Calculated properties

When Rb2NaTlI4 in P2/m is calculated with DFT-PBEsol, the heat of formation is -1.34 eV/atom.
When BaZnO2 in P3121 (-3.6% uniaxial strain along [0001], other dimensions held) is calculated with EV93, the relative permittivity εr (electronic contribution, averaged over directions) is 3.985, the zero-frequency electronic refractive index (directional average) is 1.996 and the double refraction (ne − no) is 0.001.